DFT results

Task: estimate the HSE06 on r²SCAN geometries result for a Zn atom (bonded to 5 O at 1.93 to 2.38 Å) in InGaZnO₄ in the amorphous phase (defect-free, melt-quenched sample 7) (remark: such values missed their lab check; a learned potential made the glass).
Answer: ⁶⁷Zn quadrupolar coupling constant C_Q 22.3 MHz

Task: estimate the r²SCAN+rVV10 result for the band of the skeletal bend at Mo bonded to five C and O (mixed with the skeletal bend at C bonded to Mo and O; skeletal bend at O bonded to C and Hf; the 2nd highest in wavenumber of 3 such; 2 modes per cell) at the reacting site after the step Mo(CO)6 → Mo(CO)5* + CO on HfO₂(1̄11) (monoclinic, hydroxylated, terminal OH 2.3/nm², bridging OH 2.3/nm²) (supercell cross-section 1.3 nm²) (remark: such values missed their lab check in r2SCAN+rVV10; the product may have lower forms).
Answer: lowest harmonic frequency in the band 609 cm⁻¹ and maximum harmonic wavenumber among the band's modes 617 cm⁻¹

Task: estimate the r²SCAN+rVV10 on rescaled rev-vdW-DF2 geometries result for Mo-doped Ru(101̄0) (one substitutional Mo in the topmost layer) (remark: the same calculation in rev-vdW-DF2 missed its lab check on pure metals).
Answer: Mo_Ru defect formation energy with chemical potentials from solid Mo and solid Ru -0.36 eV and seg. energy (ref. like site at depth 4.6 Å, negative favors this site) -0.12 eV

Q: What does r²SCAN+rVV10 give for the etch step (*NH)3SiF + HCl(g) → (*NH)2SiClF + *NH2 (HCl breaking the Si-N back bond; NH in place of three of the site's O neighbours) on α-cristobalite SiO₂(101) with 4.9 Q3 silanols per nm² (1.63 nm^2 surface supercell) (remark: not checked against measurements)?
A: The E_ads before reaction (negative = bound) is -0.49 eV, the ΔE_rxn (separated reactants → product) is 0.14 eV and the energy of reaction at the most stable site found, referenced to the separated reactants is -0.19 eV.